compound & functional & remark & energy change on dissociation at 0 K [eV] \\
\hline
gas-phase dissociation IrMeCl⁺ → IrCl⁺ + CH3 & ωB97M-V//ωB97X-D3(BJ) & not checked against measurements & 2.99 \\